| formula | symmetry | case | method | result |
|---|---|---|---|---|
| monoclinic Er5Ir2O12 | C2/m | - | r2SCAN | bulk modulus 174 GPa |
| rhombohedral Ni2Mn3O8 | R-3m | temperature: 300 | Boltzmann equation in the hybrid HSE06 | average fractional linewidth Γ/ω at T = 300 K from the HSE06 phonon BTE 1.09 %; coherence (tunnelling) conductivity normalised to total κL at 300 K (HSE06 + BTE) 2.45 % |
| TlInS2-III | P63/mmc | - | r2SCAN+rVV10 | highest AO figure of merit for longitudinal acoustic waves 26.61 10⁻¹⁵ s³/kg; Brillouin figure (n⁷p²/ρv)_max 1214 10⁻⁹ m² s/kg; dn_avg/dP 20.03 10⁻³ per GPa; maximum stress-optic coefficient 22.44 per TPa |
| tetragonal Ag2HgGeSe4 | I-42m | - | HSE06 | calculated electronic band gap 0.50 eV |